bare Co(0001), surface Co atom (bonded to 9 Co, and to Cl of the adsorbate; 0.2 Å above the adsorbate-free surface's top heavy atom; one of 3 alike) beside intact adsorbed AlCl3, coverage 1.19 per nm² by r²SCAN on r²SCAN+rVV10 geometries (remark: at best metastable, as a reacted form is lower) => Bader charge of Co (ground state) 0.13 e, Bader charge of Co (with the core hole, counting its charge) 0.02 e, local spin moment of Co (ground state) 1.87 μB, local spin moment of Co (with the core hole) 0.53 μB